SnC in P21/m | r2SCAN+rVV10 | density 5.01 g/cc | energy above the convex hull of competing phases 60 meV per atom | cohesive energy 5.53 eV/atom | electronic density of states at the Fermi level N(EF) 0.11 per eV per atom
Fe3VScLu(010) surface in Cmc2_1, no. 36 | r2SCAN meta-GGA | work function φ 3.36 eV
Bi2GeSb2Te4 in P-3m1, no. 164 | r2SCAN+D4 | density 7.11 g/cc | energy above the convex hull of competing phases 37 meV per atom | electronic density of states at the Fermi level N(EF) 0.02 per eV per atom
dicobalt nitride in P-4m2, no. 115, double counting: fixed, bands: pbesol, kelvin: 600 | PBEsol+DMFT at 600 K with a fixed double counting, paramagnetic | paramagnetic DMFT band gap 0.0 eV | DFT+DMFT mass enhancement factor 1.70 | γ_DMFT per f.u. 15.3 mJ/(mol K²) | largest long-lived local moment of the paramagnet along a single axis from dynamical mean-field theory 0.43 Bohr magnetons | max. local √⟨m_z²⟩ (DMFT) 1.57 Bohr magnetons